Calculations on Na2Ba2(O2)3 [P21/c] with DFT (r2SCAN) yield a calculated density of 4.55 g cm⁻³, an energy relative to competing phases of 31 meV per atom and a cohesive energy of 4.03 eV/atom.
Calculations on As2GeO5 [Pbcn] with DFT (r2SCAN) yield a calculated density of 5.13 g cm⁻³, an energy relative to competing phases of 139 meV per atom and a cohesive energy of 4.31 eV/atom.
Calculations on YZr8N9 [I4/mmm] with DFT (r2SCAN) yield a calculated density of 7.09 g cm⁻³, an energy relative to competing phases of 27 meV per atom, a cohesive energy of 7.08 eV/atom and a DOS(EF) of 0.32 per eV per atom.
With DFT (r2SCAN), we obtain for CrSnW [P4/nmm] a calculated density of 10.52 g cm⁻³, an energy relative to competing phases of 262 meV per atom, a cohesive energy of 4.64 eV/atom and a DOS(EF) of 0.35 per eV per atom.